1. slab model of the orthorhombic Pca21 HfO2 (111) surface (free-standing, 3 cation layers), polar axis ∥ c, H2O adsorbed on both sides (4 per side per 45 Å² cell), the positive side losing 1 H⁺ per cell to the negative side: LDA on r2SCAN+rVV10 geometries (remark: not checked against measurements; some molecules are loosely bound and turn easily; sensitive to the arrangement of H) E_vac at the face with positive polarisation charge referenced to E_vac at the face with negative polarisation charge 0.83 eV
2. slab model of the orthorhombic Pca21 Hf0.5Zr0.5O2 (101) surface (free-standing, 6 cation layers), c-axis polarization, alternating hafnium and zirconium planes, uptake of 3 H2O per face, negative face gaining 1 H⁺ from the positive face, both per 37 Å² cell: PBEsol on r2SCAN+rVV10 geometries (remark: not checked against measurements; sensitive to the arrangement of H) E_vac at the face with positive polarisation charge referenced to E_vac at the face with negative polarisation charge 1.13 eV